Calculated properties

Crystal; System; Theory; Remark; Minimum harmonic wavenumber among the band's modes [cm^-1]; Harmonic frequency ω of the band's highest-frequency mode [cm^-1]; Band position in the harmonic approximation with the electric vector perpendicular to the surface [cm^-1]; Harmonic vibrational frequency (E ∥ surface) [cm^-1]
hydroxylated (101) face of α-cristobalite SiO2 with 4.9 OH nm⁻² present as single silanols; "band of the bend of CH bonded to two C and Hf (the 3rd highest in wavenumber of 4 such; 6 modes per cell) at the reacting site after the step O-H* + Hf(MeCp)2Me(OMe) → O-Hf(MeCp)2Me* + MeOH, 1.6 nm² cell"; r2SCAN+rVV10; "such values missed their lab check in r2SCAN+rVV10; the product may have lower forms"; 861; 953; 894; 880